* CrGaAl in P42/mmc: r2SCAN meta-GGA interband ε2 (0.5 eV) 19, interband ε2 (0.75 eV) 7.8, interband ε2 (1 eV) 5.2, interband ε2 (1.25 eV) 6.5, interband ε2 (1.5 eV) 8.2, interband ε2 (2 eV) 14
* YScPt4Ga2 in P-6m2: r2SCAN meta-GGA interband ε2 (0.5 eV) 85, interband ε2 (0.75 eV) 42, interband ε2 (1 eV) 29, interband ε2 (1.25 eV) 20, interband ε2 (1.5 eV) 14, interband ε2 (2 eV) 13
* Ti6AlSb2 in P-62m: r2SCAN meta-GGA interband ε2 (3 eV) 13, interband ε2 (5 eV) 8.7
* CaMg4Ag5 in P4/mmm: r2SCAN meta-GGA interband ε2 (3 eV) 3.2, interband ε2 (5 eV) 2.7